Calculated properties

Within PBEsol+D3(BJ), AgAlSSe (space group #9) ((010) in-plane biaxial strain of +0.75%) is found to have a calculated band gap of 1.51 eV.